Mo(CO)6 adsorbed on a full inhibitor layer of aniline (bound by aniline → C6H6N* + ½ H2; 2.0 per nm²), less one molecule per cell, on bare tungsten(110) (lateral cell area: 1.48 nm²) was studied in transition-state theory on r²SCAN+rVV10 (remark: not checked against measurements; the adsorbed molecule has taken so much charge that it has all but reacted; with estimated vibrations), where its Ea(molecular desorption, 250 °C) in the Arrhenius rate law equals 5.43 eV, its log10(ν_des / s⁻¹) for desorption of the intact molecule at 250 °C equals 19.5, its log10 of the first-order rate constant for molecular desorption in s⁻¹ at 150 °C equals -45.2, its log10 of the first-order rate constant for molecular desorption in s⁻¹ at 250 °C equals -32.8 and its log10 of the first-order rate constant for molecular desorption in s⁻¹ at 350 °C equals -24.4. MoCl5 adsorbed on a full inhibitor layer of bis(dimethylamino)dimethylsilane (bound by SiMe2(NMe2)2 + H* → SiC4H12N* + C2H7N; 1.8 per nm²) on amorphous Al2O3 with 7.2 OH per nm² (1.11 nm² cell) was studied in transition-state theory on optB88-vdW//r²SCAN+rVV10 (remark: not checked against measurements; it binds more strongly between the inhibitors; one patch of a glass that a learned potential made; the slab has a lower form; with estimated vibrations), where its Ea(molecular desorption, 400 °C) in the Arrhenius rate law equals 0.69 eV, its log10 of the first-order rate constant for molecular desorption in s⁻¹ at 250 °C equals 9.9, its log10 of the first-order rate constant for molecular desorption in s⁻¹ at 400 °C equals 11.4 and its log10 of the first-order rate constant for molecular desorption in s⁻¹ at 550 °C equals 12.3. Tetrakis(ethylmethylamido)hafnium adsorbed on W native oxide, modeled as a-WO3 with 4.1 OH/nm² (lateral cell area: 1.46 nm²) was studied in transition-state theory on rev-vdW-DF2//r²SCAN+rVV10 (remark: not checked against measurements; one patch of a glass that a learned potential made), where its Ea(molecular desorption, 250 °C) in the Arrhenius rate law equals 1.41 eV, its log10 of the first-order rate constant for molecular desorption in s⁻¹ at 150 °C equals 5.2, its log10 of the first-order rate constant for molecular desorption in s⁻¹ at 250 °C equals 8.4, its log10 of the first-order rate constant for molecular desorption in s⁻¹ at 350 °C equals 10.6 and its log10 of the first-order rate constant for molecular desorption in s⁻¹ at 450 °C equals 12.1. Pyrrole adsorbed on amorphous SiO2 with 4.1 OH per nm² (1.45 nm² cell) was studied in transition-state theory on rev-vdW-DF2//r²SCAN+rVV10 (remark: not checked against measurements; one patch of a glass that a learned potential made; the reference surface relaxed to a lower form; the slab has a lower form), where its Ea(molecular desorption, 250 °C) in the Arrhenius rate law equals 0.75 eV, its log10 of the first-order rate constant for molecular desorption in s⁻¹ at 150 °C equals 7.3, its log10 of the first-order rate constant for molecular desorption in s⁻¹ at 250 °C equals 9.0, its log10 of the first-order rate constant for molecular desorption in s⁻¹ at 350 °C equals 10.1 and its log10 of the first-order rate constant for molecular desorption in s⁻¹ at 450 °C equals 11.0.